Computed values

a mean-field microkinetic model on optB88-vdW//rev-vdW-DF2 (worse than guessing on published processes) gives thermally activated ALD of HfSi on the (210) plane of HfSi terminated by silicon (cell edges a > c > b), dosing HfI₄ and then Si₂H₆ (doses: 10 Pa for 2 s then 100 Pa for 10 s, with 5 s purges) (remark: this model missed its lab check; some by-products' volatility is assumed; no growth of HfSi; that may be false, as this functional puts deposition too far uphill) a net GPC (Hf, 400 °C) of 0.00 atoms/nm² and a net GPC (Si, 400 °C) of 0.00 atoms/nm².